DFT results

According to ωB97M-V/SMD//B3LYP-D4, the first intermediate in the aqueous cleavage of the Si-P bond of SiF3-PH2 (a cluster model of phosphorus-doped silicon) by HF (3 further explicit waters, etchant at 1 mol/L, associative path; at this point: adduct) has a Si–P(leaving group) Wiberg bond index of 0.90, an IAO partial charge of the central Si of 1.78 e and an IAO-derived partial atomic charge on the P being displaced of -0.21 e.
According to r2SCAN+rVV10, θ-TaN(0001), with a full layer of NH in the places of the next N (remark: the program warned about an electronic state; an idealized termination) has a WF of 2.90 eV.
According to LAK on r2SCAN geometries, an O atom (bonded to 1 In and 2 Ga; 2.78 Å from the defect) at an O vacancy (charge +2; the missing O was bonded to 3 Ga; nearest metals Ga at 2.2 Å, Ga at 2.5 Å, Ga at 2.6 Å, Ga at 2.8 Å and Ga at 3.1 Å) in amorphous In-Ga oxide (In:Ga = 2:1) (remark: such values missed their lab check; a learned potential made the glass; the structure isn't a minimum in HSE06) has a nuclear quadrupole coupling constant C_Q of ¹⁷O of 6.03 MHz.
At the r2SCAN molecular dynamics level, the recoil ejection of O from the surface of initially bare Cu(111), then modified (added O: 9.1 per nm²) (kick along the outward normal to the O atom, which has 3 O-Cu bonds to the surface and is outermost, 0.66 nm² cell at 0 K, one trajectory after a recoil of 6.88 eV) shows an upward displacement of the O atom at 6.1 fs of 0.54 Å, an upward displacement of the O atom at 13.59 fs of 1.06 Å, an upward displacement of the O atom at 24.32 fs of 1.58 Å, an upward displacement of the O atom at 35.96 fs of 2.02 Å and an upward displacement of the O atom at 53.2 fs of 2.54 Å.